First-principles data

AM05 gives Pt<sub>2</sub>P (I4/mcm, No. 140) (in the Ni<sub>2</sub>P lattice) a DOS near E<sub>F</sub> (about ±0.4 eV) of 0.402 states/eV per atom.
DFT (PBEsol) gives Ca<sub>2</sub>V<sub>2</sub>Ni<sub>11</sub>Pd (I4/mmm, No. 139) (at p = 2 GPa) a DOS near E<sub>F</sub> (about ±0.4 eV) of 0.885 states/eV per atom.
DFT (PBEsol) predicts that CaCdCu<sub>4</sub>O<sub>6</sub> (Pmm2, No. 25) (under biaxial strain of +1% in the (001) plane, other dimensions fixed) has a DOS near E<sub>F</sub> (about ±0.4 eV) of 0.295 states/eV per atom, an energy relative to the unstrained structure of 1.498 meV per atom and an average in-plane stress (tensile positive) of 2.329 GPa.
rev-vdW-DF2 gives TaAg6Al5 (Cmmm) a DOS near E<sub>F</sub> (about ±0.4 eV) of 0.392 states/eV per atom.
DFT (PBEsol) predicts that Nb<sub>4</sub>WCr<sub>3</sub>N<sub>4</sub> (Amm2, No. 38) (+0.5% axial strain in the [100] direction) has a DOS near E<sub>F</sub> (about ±0.4 eV) of 0.378 states/eV per atom, an energy relative to the unstrained structure of 0.396 meV per atom and an axial stress under uniaxial loading (tensile positive) of 2.274 GPa.
DFT (r2SCAN) gives HfFe<sub>2</sub>Pd<sub>9</sub> (P4/mmm, No. 123) (under biaxial strain of +2% in the (110) plane, other dimensions fixed) a DOS near E<sub>F</sub> (about ±0.4 eV) of 0.634 states/eV per atom, a spin polarization ratio near the Fermi energy of -31.00 % and a largest atomic spin magnetic moment of 3.581 μ_B.
optB86b-vdW predicts that PbNb<sub>6</sub>S<sub>16</sub> (Amm2, No. 38) has a DOS near E<sub>F</sub> (about ±0.4 eV) of 0.361 states/eV per atom.
GAM gives TaWSe5 (C2/c) a DOS near E<sub>F</sub> (about ±0.4 eV) of 0.649 states/eV per atom.